Task: estimate the PBE+U result for tetragonal Pd₂VO₄ (space group P4₂/mbc).
Answer: net spin moment 0.0 μB per atom

Q: What does MEAM (force field) give for hcp Li (shear strain of +3.6% between the [112̄0] and [11̄00] directions) (remark: without LO-TO splitting)?
A: The highest optical phonon frequency at Γ is 252 cm⁻¹.

Q: What does r²SCAN give for monoclinic ordered Ga₀.₆In₀.₂Al₀.₂N (space group Cm)?
A: The V/N is 10 Å³/atom.

Q: What does MACE-MPA-0 (machine-learned potential) give for tetragonal TiYAl₂O₆ (space group P4/mmm)?
A: The arithmetic mean of the Voigt and Reuss shear moduli is 105.8 GPa, the E_VRH is 271.1 GPa, the C11 is 389.9 GPa, the C12 is 120.4 GPa, the C13 is 117.8 GPa and the C33 is 367.2 GPa.